Simulation summary

DFT (PBEsol) predicts that rhombohedral cobalt monoaluminide in R$\bar{3}$m (biaxially strained by +2% in the (0001) plane) has a density of states within about 0.2 eV of the Fermi energy of 0.850 states/eV per atom, a mean Fermi speed of 3.583 10⁵ m/s, a DOS spin polarization near E$_F$ of -31.10 %, a highest spin moment of any atom of 0.656 μ_B, an E$_{strained}$ − E$_{unstrained}$ of 8.248 meV/atom and a mean biaxial stress (tension positive) of 5.540 GPa.
DFT (PBE) predicts that tetragonal ordered W$_{0.5}$Mo$_{0.5}$O$_3$ in P4mm (1.5 GPa) has a cell parameter a of 5.323 Å, a lattice parameter c of 4.020 Å, a D$_{calc}$ of 5.478 g cm⁻³, a ⟨d$_{NN}$⟩ of 1.821 Å, a min. O–1NN distance of 1.716 Å and a largest O–ligand distance in the first coordination shell of 1.909 Å.